compound, symmetry, case, theory, remark, γ_surf [J m⁻²]
Fe4CoAl2 (0001), R-3m, 5.8 Å thick film, EAM (force field), -, 1.95
HfTaAu (1 0 0), P4/nmm, 5.1 Å thick film, DFT-HSE06, doubtful: it includes the strain energy of another functional's geometry, 2.24
Pt2PdGe4 (11-20), R-3m, 9.9 Å thick film, DFT-HSE06, doubtful: it includes the strain energy of another functional's geometry, 0.98
In3Sn (1 1 1), Pm-3m, 8.1 Å thick film, DFT (LDA), doubtful: it includes the strain energy of another functional's geometry, 0.47